PBEsol ΔSCF on r2SCAN geometries predicts that a Sc–N defect pair (Sc_Hf–N_O) in HfZrO4 (space group Pc) (polar orthorhombic phase, Hf and Zr in alternate (001) planes, charge +2, on the O site with 2 Hf at 2.04 to 2.13 Å and 1 Zr at 2.17 Å, atom: Sc with 6 O at 2.01 to 2.25 Å and 1 N at 2.09 Å, part of the defect) (remark: such values missed their lab check, which had only other elements) has a Sc 2p XPS chemical shift vs. Sc on the Hf site (q = -1) of -0.33 eV.

PBEsol ΔSCF on r2SCAN geometries predicts that a vacancy–Mg defect pair (Vac_O–Mg_Sc) in cubic Sc2O3 (charge +1, on the Sc site with 6 O at 2.08 to 2.16 Å, atom: Sc with 5 O at 1.97 to 2.10 Å, 2.3 Å from the defect) (remark: such values missed their lab check, which had only other elements) has a scandium 2p core-electron binding energy minus its value at the same site in the defect-free lattice of 0.16 eV and a Sc 2p XPS chemical shift vs. the mean of all scandium sites in the defect-free crystal of 0.23 eV.

HSE06 ΔSCF on r2SCAN geometries gives Sc on Al's site next to interstitial H in wurtzite AlN (space group P63mc) (charge -1, atom: Sc with 1 H at 1.83 Å and 4 N at 2.07 to 2.12 Å, part of the defect) (remark: such values missed their lab check, which had only other elements) a Sc 2p XPS chemical shift vs. Sc on the Al site (q = 0) of -0.93 eV.

PBEsol ΔSCF on r2SCAN geometries predicts that S on C's site next to Sc on Si's site in 4H-SiC (space group P63mc) (4H polytype, charge +1, on the C site with 4 Si at 1.89 Å and the Si site with 4 C at 1.88 to 1.89 Å, atom: Sc with 4 C at 2.07 to 2.37 Å, 1 S at 2.46 Å and 3 Si at 2.68 Å, part of the defect) (remark: such values missed their lab check, which had only other elements) has a Sc 2p XPS chemical shift vs. Sc on the Si site (q = -1) of 0.59 eV.